DFT results

RuAl12 in Im-3; LDA; DOS near EF (about ±0.4 eV) 0.279 states/eV per atom